Crystal & Symmetry & Case & Method & Remark & Result & lab value \\
\hline
CuCrO2 & P63/mmc & spins parallel & LDA+U & - & magnetic moment per atom 0.75 μB/atom & - \\
MnFeCo3Ni3 & P4mm & - & PET-OMat-S (machine-learned potential) & - & incompressibility 150 GPa & - \\
trigonal Zr$_2$TiSn$_2$Se$_{10}$ & No. 156 & - & LDA & doubtful: it includes the strain energy of another functional's geometry & heat of formation -0.91 eV atom⁻¹ & - \\
InAl11O17 & P63/mmc & +2% biaxial strain in the (10-10) plane & PET-OMat-S (machine-learned potential) & - & strain energy 7.756 meV atom⁻¹; average in-plane stress (tensile positive) 5.526 GPa & - \\
monoclinic LaMnOTe$_2$ & No. 12 & - & HSE06 & - & magnetic moment per atom 0.82 μB/atom & - \\
orthorhombic TlInO$_2$ & No. 46 & - & PBEsol & - & heat of formation -1.16 eV atom⁻¹ & - \\
RuRhCo2Al4 & I4/mmm & +1.5% biaxial strain in the (001) plane & LDA & - & DOS within ~0.2 eV of E$_F$ 0.311 states/eV per atom & - \\
tetragonal La$_2$Au$_4$AgSn$_3$ & No. 115 & - & HSE06 & - & V/N 23.8 Å^3/atom & - \\
monoclinic RuFeP$_4$ & No. 10 & -1% biaxial strain in the (001) plane & PBEsol & doubtful: the gap is so narrow that the bands may be inverted & m$_h$* (harmonic average over directions) 0.364 m_e & - \\
orthorhombic CaZn$_2$O$_3$ & No. 71 & at 10 GPa & HSE06+BSE & - & refractive index at λ = 589 nm from the Bethe–Salpeter equation 2.070 & - \\
AlN & - & - & WC & - & calculated E$_{gap}$ 4.18 eV & band gap = 5.9 eV (hexagonal, 293 K) \\
tetragonal ordered Ta$_2$Se$_{0.25}$S$_{0.75}$ & No. 107 & at 3 GPa & r2SCAN+D3(BJ) & - & V/N 16.8 Å^3/atom & - \\
orthorhombic ordered HfS$_{0.5}$Se$_{0.5}$Te & No. 25 & - & WC & doubtful: it includes the strain energy of another functional's geometry & heat of formation -0.93 eV atom⁻¹ & - \\
C18H12BrN3O3 & P-1 & - & rVV10 & - & heat of formation -0.16 eV atom⁻¹ & - \\
trigonal WNbSeTe$_3$ & No. 156 & - & r2SCAN+rVV10 & - & lattice constant a 3.541 angstrom; unit-cell edge length c 27.81 angstrom; mass density 8.122 g/cm^3; average nearest-neighbor distance 2.718 angstrom; smallest first-neighbour distance of tungsten 2.591 angstrom; distance from W to its farthest first-shell neighbor 2.726 angstrom & - \\
tetragonal Zr$_2$VW$_3$ & No. 123 & - & r2SCAN & - & V/N 17.3 Å^3/atom & - \\
TiZr2S5Se & Cm & -1.5% biaxial strain in the (001) plane & r2SCAN+D3(BJ) & - & strong-absorption onset (α = 10 μm⁻¹) 1.458 eV; reflectance R at λ = 589 nm 39.92 %; refractive index at 589 nm 3.625; imaginary part of the refractive index at 589 nm 1.657; refractive index at 193 nm 1.990; imaginary part of the refractive index at 193 nm 1.908 & - \\
trigonal WRe$_2$S$_2$Se$_4$ & No. 156 & - & r2SCAN+D3(BJ) & - & mass density 8.784 g/cm^3; average nearest-neighbor distance 2.482 angstrom; lattice constant a 3.217 angstrom; unit-cell edge length c 19.75 angstrom; average nearest-neighbor distance at the 6-coordinate Re site 2.517 angstrom & - \\
hexagonal CaPdO$_3$ & No. 194 & - & HSE06 & - & heat of formation -1.26 eV atom⁻¹ & - \\
monoclinic KHCl$_2$ & No. 11 & - & r2SCAN+rVV10 & - & average electron effective mass 0.46 m_e & - \\
tetragonal CrPt$_5$P & No. 123 & spins 120° spiral & LDA & - & DOS within ~0.4 eV of E$_F$ 0.794 states/eV per atom; maximum atom-resolved spin moment 2.792 μ_B; ΔE relative to the FM-initialised state 97.16 meV per Cr atom & - \\
tetragonal ordered Sr$_{0.5}$Ca$_{0.5}$ZrO$_3$ & No. 123 & - & r2SCAN & - & heat of formation -3.52 eV atom⁻¹ & - \\
CrPd2O6 & C2/m & spins alternating (010) planes & r2SCAN+rVV10 & - & maximum atom-resolved spin moment 2.214 μ_B; energy difference ΔE relative to the ferromagnetically initialised solution -7.19 meV per Cr atom & - \\
CsK5P2 & P3m1 & - & LDA & - & V/N 33.0 Å^3/atom & - \\
Ni4AgAl5 & P4/mmm & - & PBEsol & - & calculated E$_{gap}$ 0.00 eV & - \\
orthorhombic LiCu$_2$TaSeS$_3$ & No. 46 & - & PBEsol & - & V/N 22.7 Å^3/atom & - \\
orthorhombic Mg$_2$VO$_3$ & No. 71 & -2% uniaxial strain along [010] & PBEsol+DMFT & - & maximum dynamically screened moment of a d shell in the paramagnetic state 2.904 μ_B; maximum instantaneous local moment of a d shell 2.980 μ_B & - \\
Fe2Co7Pt3 & Cm & - & HSE06 & - & DOS within ~0.4 eV of E$_F$ 0.315 states/eV per atom; near-E$_F$ spin polarization -34.40 %; maximum atom-resolved spin moment 3.400 μ_B & - \\
In2GaBAs4 & I-42m & - & PBEsol & - & incompressibility 71 GPa & - \\
tetragonal Zr$_2$WAl & No. 123 & - & LDA+SOC & - & DOS within ~0.2 eV of E$_F$ 0.610 states/eV per atom; mean Fermi velocity ⟨v$_F$⟩ 3.992 10⁵ m/s & - \\
trigonal ordered Mg$_{0.5}$Hg$_{0.5}$S$_{0.25}$Se$_{0.75}$ & No. 156 & - & r2SCAN & - & lowest ω$_{opt}$(Γ) (< 0 if imaginary) 20.97 cm-1 & - \\
trigonal TiNbAlC & No. 164 & - & LDA & - & heat of formation -0.69 eV atom⁻¹ & - \\